DFT results

Crystal, Symmetry, System, Functional, Remark, Result
monoclinic hafnium(IV) oxide, P21/c, "nitrogen at the oxygen position, O site, CN = 3 (Hf), d_avg = 2.08 Å, M = 1 μB (q = 0), 0 μB (q = -1), metastable at q = -1", r²SCAN, one charge is never the lowest (negative U); such values missed their lab check, "energy released on relaxing charge state 0 from the equilibrium geometry of charge state -1 to its own 1.03 eV; dimensionless Huang–Rhys coupling constant S for the defect relaxing in charge state 0 from its charge -1 geometry 29; effective phonon energy at charge 0, 0/-1 configuration coordinate 29 meV; energy released on relaxing charge state -1 from the equilibrium geometry of charge state 0 to its own 1.09 eV; dimensionless Huang–Rhys coupling constant S for the defect relaxing in charge state -1 from its charge 0 geometry 29; effective phonon energy at charge -1, 0/-1 configuration coordinate 31 meV"
beta-Si3N4, P63/m, "Mg on Si's site, net spin 1 μB at charge -1 and 0 μB at charge -2", HISS, such values missed their lab check, "energy released on relaxing charge state -1 from the equilibrium geometry of charge state -2 to its own 0.96 eV; dimensionless Huang–Rhys coupling constant S for the defect relaxing in charge state -1 from its charge -2 geometry 12; effective phonon energy at charge -1, -1/-2 configuration coordinate 71 meV; energy released on relaxing charge state -2 from the equilibrium geometry of charge state -1 to its own 1.06 eV; dimensionless Huang–Rhys coupling constant S for the defect relaxing in charge state -2 from its charge -1 geometry 12; effective phonon energy at charge -2, -1/-2 configuration coordinate 80 meV"
wurtzite gallium mononitride, -, "rhodium at the gallium position, M_tot = 1 μ_B at q = +1, M_tot = 2 μ_B at q = 0", r²SCAN, such values missed their lab check, "energy released on relaxing charge state +1 from the equilibrium geometry of charge state 0 to its own 0.50 eV; dimensionless Huang–Rhys coupling constant S for the defect relaxing in charge state +1 from its charge 0 geometry 11; effective phonon energy at charge +1, +1/0 configuration coordinate 40 meV; energy released on relaxing charge state 0 from the equilibrium geometry of charge state +1 to its own 0.54 eV; dimensionless Huang–Rhys coupling constant S for the defect relaxing in charge state 0 from its charge +1 geometry 11; effective phonon energy at charge 0, +1/0 configuration coordinate 41 meV"
wurtzite aluminium nitride, -, "carbon at the nitrogen position, M_tot = 1 μ_B at q = +4, M_tot = 0 μ_B at q = +3", r²SCAN, it has rearranged away from the named sites; one charge is never the lowest (negative U); the spin is unsure; a lower electronic state was found; an unsure charge correction; one charge would lose its carrier to a band; such values missed their lab check, "energy released on relaxing charge state +4 from the equilibrium geometry of charge state +3 to its own 1.15 eV; dimensionless Huang–Rhys coupling constant S for the defect relaxing in charge state +4 from its charge +3 geometry 25; effective phonon energy at charge +4, +4/+3 configuration coordinate 42 meV; energy released on relaxing charge state +3 from the equilibrium geometry of charge state +4 to its own 1.19 eV; dimensionless Huang–Rhys coupling constant S for the defect relaxing in charge state +3 from its charge +4 geometry 31; effective phonon energy at charge +3, +4/+3 configuration coordinate 33 meV"